Computed values

LiAgZnGeTe4 (I-4) | MS-PBEl (remark: doubtful: it includes the strain energy of another functional's geometry) | mixing enthalpy with respect to I-42m Li2ZnGeTe4 and I-42m Ag2ZnGeTe4 -1.315 meV/atom